{"compound": "SiO2 on GaN(1-100)", "system": "N atom (bonded to 4 Ga at 1.92 to 1.95 Å; 1.7 Å into the GaN from the interface) in a stack", "method": "DFT-HSE06", "remark": "one small model of the interface", "intrinsic-atomic-orbital (IAO) charge of N (ground state) [e]": -0.88}
{"compound": "SiO2 on the Si3N4 substrate", "system": "N atom (bonded to 3 Si at 1.70 to 1.71 Å; 3.3 Å from the defect's centre; 5.6 Å into the amorphous Si3N4 from the interface) at a Si dangling bond (backed by three N) (charge -1; 6.9 Å into the amorphous Si3N4 from the interface) in a stack", "method": "DFT-HSE06", "remark": "one small model of the interface", "intrinsic-atomic-orbital (IAO) charge of N (ground state) [e]": -1.09}
{"compound": "Al0.25Ga0.75N capped with SiO2 on its polar surfaces", "system": "N atom (bonded to 1 Al at 1.90 Å and 3 Ga at 1.95 to 1.96 Å; 5.9 Å into the Al0.25Ga0.75N from the interface at the N face (000-1) of Al0.25Ga0.75N) in a stack", "method": "DFT-HSE06", "remark": "one small model of the interface", "intrinsic-atomic-orbital (IAO) charge of N (ground state) [e]": -0.91}
{"compound": "Si3N4 on the polar faces of GaN", "system": "N atom (bonded to 1 H at 1.03 Å, 2 Si at 1.83 to 1.88 Å and 1 Ga at 1.99 Å; 3.0 Å from the defect's centre; 1.0 Å into the amorphous Si3N4 from the interface at the Ga face (0001) of GaN) at an N vacancy (charge -1; 3.7 Å into the amorphous Si3N4 from the interface at the Ga face (0001) of GaN) in a stack", "method": "DFT-HSE06", "remark": "one small model of the interface; includes a wider rearrangement of the stack; atoms move off their sites", "intrinsic-atomic-orbital (IAO) charge of N (ground state) [e]": -0.89}